Rh(111) in contact with NbN(110)
functional: r²SCAN+rVV10
work of separation: 4.17 J/m²
work of adhesion (at most twice the metal's surface energy): 4.17 J/m²
contact angle: 55.9 degrees
spacing: 2.09 Å

P63mc GaN(10-10) on I41/a SrAu2O4(100)
functional: r²SCAN+rVV10 with HSE06 band edges
valence offset (film less substrate): 0.326 eV
conduction offset (film less substrate): 0.397 eV

CaO₂(001) [I4/mmm] deposited on CuInSe₂(110) [I-42d]
functional: r²SCAN+rVV10
work of separation: 0.321 J/m²
shortest distance across: 2.20 Å
interface dipole: -0.860 eV

P6/mmm HfB2(11-20) on 4H SiC(11-20)
functional: r²SCAN+rVV10
shortest distance across: 1.71 Å
interface dipole: 0.178 eV

ZrTe₂(0001) [P-3m1] contact to HgF₂(111) [Fm-3m]
functional: r²SCAN+rVV10 with HSE06 band edges
remark: this method failed a lab check: a barrier's change between two metals on one substrate
electron barrier: 0.196 eV
hole barrier: 2.29 eV

TiW(110) [Fd-3m] [bcc (110)] contact to GaN(110) [F-43m]
functional: r²SCAN+rVV10 with HSE06 band edges
remark: this method failed a lab check: a barrier's change between two metals on one substrate
electron barrier: 0.355 eV
hole barrier: 2.65 eV

Fm-3m Ir(100) on P4/nmm LaOCl(001)
functional: r²SCAN+rVV10
remark: this method failed a lab check: work of separation
work of separation: 0.777 J/m²

CuAl(10-1) [C2/m] contact to Cu₃AsS₄(110) [Pmn2₁]
functional: r²SCAN+rVV10 with HSE06 band edges
remark: this method failed a lab check: a barrier's change between two metals on one substrate
electron barrier: 0.461 eV
hole barrier: 0.508 eV

Mo₇C₃ (molybdenum carbide) in P6₃
functional: r²SCAN
calculated band gap: 0.00 eV

Ba₅Ta₄O₁₅(0001) [P-3m1] on a MgRh₂O₄(111) [Fd-3m] substrate
functional: r²SCAN+rVV10 with HSE06 band edges
valence offset (film less substrate): -2.16 eV
conduction offset (film less substrate): -0.925 eV

2D heterostructure HfSe₂/HfS₂
functional: r²SCAN+rVV10 with HSE06 band edges
electron barrier from the lower sheet into the upper: 0.122 eV

Ho₂PtAl₃ intermetallic in P6₃/mmc
functional: r²SCAN
remark: 4f moments left out
net moment: 0.00 μB/atom

R-3m RbLuO2(10-14) on R-3m RbDyO2(10-14)
functional: r²SCAN+rVV10 with HSE06 band edges
remark: 4f levels left out
valence offset (film less substrate): 0.0934 eV
conduction offset (film less substrate): 0.227 eV

P4/mmm FePd(001) on F-43m BeS(110)
functional: r²SCAN+rVV10 with HSE06 band edges
remark: this method failed a lab check: a barrier's change between two metals on one substrate
electron barrier: 1.49 eV
hole barrier: 2.59 eV

K(100) [Im-3m] deposited on ZrN(100) [Fm-3m]
functional: r²SCAN+rVV10
work of separation: 0.339 J/m²
shortest distance across: 3.13 Å
contact potential: 0.131 eV

RbAgO(100) [I4/mmm] deposited on CoAl₂O₄(111) [Fd-3m]
functional: r²SCAN+rVV10
work of separation: 0.900 J/m²
shortest distance across: 1.88 Å
interface dipole: -2.09 eV